a-In–Ga–Zn–O with cation ratio In:Ga:Zn = 1:1:2, H atom (of a hydroxyl; nearest O at 1.002 and 1.56 Å; its O has Zn at 1.89 Å (which has 4 O), Zn at 1.94 Å (4 O), In at 2.29 Å (6 O)) at interstitial H (charge -1; as a hydroxyl; nearest metals Zn at 2.6 Å, Zn at 2.6 Å, Ga at 2.6 Å, Ga at 2.6 Å and In at 2.9 Å)
functional: DFT-r2SCAN
remark: such values missed their lab check, which had only other elements; a learned potential made the glass; metals trap two of the electrons, and in HSE06 such forms are almost never as stable as charge +1; includes a lasting rearrangement of the glass
quadrupole coupling C_Q of ²H: 0.182 MHz
field-gradient asymmetry η: 0.05